Simulation summary

Formula  Space group  Case  Theory  CBM depth below vacuum [eV]
Pb3Zn2S5  C2/m  (010) surface, 6.1 Å film  HSEsol+SOC  4.36
In4NP2As  Cm  (010) surface, 6.0 Å film  r2SCAN  4.35
orthorhombic BaAg2HfSe4 (barium silver hafnium selenide)  I222  (0 0 1) surface plane, 12.7 Å slab  r2SCAN  3.66
monoclinic silicon  P2_1/m  (0 1 0) surface plane, 11.5 Å layer with hydrogen surface passivation  TASK  2.96
trigonal Rb2YScS4 (rubidium yttrium scandium sulfide)  P-3m1  (11-20) surface plane, 3.9 Å slab  PBEsol  2.42
monoclinic GeAsSe  C2/m  2D sheet, 3 monolayers  HISS  3.98
triclinic BaSn2Te3 (barium tin telluride)  P-1  (0 1 0) surface plane, 7.0 Å slab  HSE12s  4.57
CaLaCuTe3  P21/m  (010) surface, 4.3 Å film  r2SCAN  3.27